According to LDA, MgYAlGe2 (No. 156) has a formation energy per atom of -0.6 eV/atom.
At the PBEsol level, AlB2-type ScZn2 shows a formation energy per atom of -0.4 eV/atom.
At the HSE06 level, In2AlP2Sb (No. 156) shows a formation energy per atom of -0.3 eV/atom.
According to MS0, NaAu2Cl3 (No. 139) (remark: doubtful: it relaxed to a cell whose proportions differ from the given one's by over 8%) has a formation energy per atom of -0.5 eV/atom.
According to r2SCAN, ScYN2 (No. 164) has a formation energy per atom of -2.1 eV/atom.
According to PBEsol, YSc2Ga2N5 (No. 139) has a formation energy per atom of -1.1 eV/atom.
According to HSE06, CdMoN2 (No. 194) has a formation energy per atom of 0.0 eV/atom.
At the rVV10 level, Al4Te3S (No. 8) shows a formation energy per atom of -0.5 eV/atom.
According to r²SCAN+SOC, Tl2AsBi (No. 122) (remark: doubtful: it includes the strain energy of another functional's geometry) has a formation energy per atom of 0.1 eV/atom.
At the LDA level, MgY2Ag (P4/mmm) shows a formation energy per atom of -0.2 eV/atom.
At the optB88-vdW level, IrWO5 (No. 38) (remark: doubtful: it includes the strain energy of another functional's geometry) shows a formation energy per atom of -1.4 eV/atom.
At the r²SCAN+D4 level, Cd5HgS6 (No. 156) (remark: doubtful: it includes the strain energy of another functional's geometry) shows a formation energy per atom of -0.7 eV/atom.
At the TM level, MgLaPd2Si (No. 119) shows a formation energy per atom of -0.7 eV/atom.
At the r2SCAN level, Sc2NiBi (No. 38) shows a formation energy per atom of -0.5 eV/atom.
At the PET-MAD-S 1.6 (machine-learned potential) level, V2Rh3Ir3 (P-6m2) shows a formation energy per atom of -0.5 eV/atom.
According to LDA, ZnSiO3 (R-3c) has a formation energy per atom of -2.4 eV/atom. In the lab, ZnSiO3 (phase not stated) shows a formation enthalpy of -1260 kJ/mol (298 K).
According to r²SCAN+rVV10, VCdBr4 (No. 12) (remark: doubtful: it includes the strain energy of another functional's geometry) has a formation energy per atom of -1.4 eV/atom.
According to PET-MAD-S 1.6 (machine-learned potential), Pb3ZnSeTe3 (No. 38) has a formation energy per atom of -0.5 eV/atom.
At the r2SCAN level, NbHfB2 (No. 38) shows a formation energy per atom of -0.8 eV/atom.
According to SevenNet-l3i5+D3(BJ) (machine-learned potential), RbNa2LaI6 (No. 146) has a formation energy per atom of -1.7 eV/atom.
According to r²SCAN+rVV10, ZnZr3N (No. 47) has a formation energy per atom of -0.9 eV/atom.
According to r2SCAN, TiAl (titanium monoaluminide) (No. 62) has a formation energy per atom of -0.4 eV/atom. As measured, TiAl (P4/mmm) has a formation enthalpy of -75 kJ/mol (298 K).
According to rSCAN, TiMoPtAl (No. 47) (remark: doubtful: it includes the strain energy of another functional's geometry) has a formation energy per atom of -0.7 eV/atom.
At the LDA level, La4As (Pm-3m) shows a formation energy per atom of -0.3 eV/atom.